DFT results

Ga4P2NAs (Pm) by r2SCAN (remark: doubtful: it includes the strain energy of another functional's geometry) -> mixing enthalpy with respect to Pmm2 Ga4P3As and Pmm2 Ga4N3As 76.62 meV per atom